Q: What does r²SCAN give for Tc2Ti2Sc in R-3m?
A: The crystallographic density D_x is 6.86 g/cc, the energy above the lowest-energy combination of other phases is 87 meV per atom, the cohesion energy is 5.52 eV atom⁻¹ and the total DOS at the Fermi energy is 0.58 per eV per atom.

Task: estimate the r²SCAN result for Pb2Hf5H4 in I4/mmm.
Answer: crystallographic density D_x 11.96 g/cc, cohesion energy 4.56 eV atom⁻¹ and total DOS at the Fermi energy 0.326 per eV per atom

Q: What does r2SCAN+D4 give for SiS2 (silicon disulfide) in P2_1/c?
A: The crystallographic density D_x is 2.15 g/cc and the energy above the lowest-energy combination of other phases is 6 meV per atom.
Experimentally, SiS2 (Ibam) has a density of 2020 kg/m³ (298 K).

Task: estimate the r²SCAN result for Ni2WTa3N in P4mm.
Answer: crystallographic density D_x 14.93 g/cc, energy above the lowest-energy combination of other phases 242 meV per atom, cohesion energy 6.94 eV atom⁻¹ and total DOS at the Fermi energy 0.59 per eV per atom